| formula | case | method | remark | gallium-71 quadrupolar coupling C_Q [MHz] | electric-field-gradient (EFG) asymmetry η |
|---|---|---|---|---|---|
| amorphous multicomponent oxide with In, Ga and Zn cations in a mole ratio of 1:2:1 | Ga atom (neighbours O at 1.81, 1.85, 1.89 and 1.90 Å; nearest metal Zn at 3.04 Å; 3.02 Å from the defect) at interstitial H (charge +1; as a hydroxyl; nearest metals Zn at 2.3 Å, Ga at 2.5 Å, In at 2.7 Å, Zn at 2.8 Å and Ga at 3.0 Å) | r2SCAN | such values missed their lab check; a learned potential made the glass; includes a lasting rearrangement of the glass | 22.9 | 0.29 |
| Ga2O3 with an amorphous structure | Ga atom (neighbours O at 1.86, 1.88, 2.04 and 2.16 Å; H at 1.64 Å; nearest metal Ga at 3.08 Å; 1.64 Å from the defect) at an O vacancy holding two H (charge +2; as one H on metal and a hydroxyl; the missing O was bonded to 3 Ga; nearest metals Ga at 1.8 Å, Ga at 1.8 Å, Ga at 2.6 Å, Ga at 3.1 Å and Ga at 3.5 Å) | LAK on r2SCAN geometries | such values missed their lab check; a learned potential made the glass | 14.9 | 0.80 |